DFT results

α-cristobalite SiO2(101) with a single-silanol density of 4.9 nm⁻², band of the symmetric C-H stretch of CH3 bonded to Si (3 modes per cell) at the reacting site before the step O-SiMe3* + ZrCl4 → O-ZrCl3* + SiMe3Cl (earlier: SiMe3(NMe2) binds at O-H and loses NMe2 as HNMe2), simulation cell of 1.6 nm² by PBEsol (remark: not checked against measurements) -> integrated IR absorption intensity per cell, polarised along the surface normal 1.6 km/mol